Computed values

Within WC, the (10-10) surface of CdCN2 (R-3m) (6.1 Å film) is found to have an ionisation energy of 5.34 eV. Within MS-B86bl, Au at the Cu position in a sheet of Cu$_2$SnCl$_6$ (1/8 substitution) is found to have an ionisation energy of 5.78 eV. In$_2$TiO$_3$ (100) (Pnma) (12.0 Å thick) was studied in DFT-r2SCAN, where its ionisation energy equals 4.62 eV. Cs$_2$TiClBr$_5$ (100) (I4mm) (7.5 Å thick) was studied in HISS+SOC, where its ionisation energy equals 7.53 eV.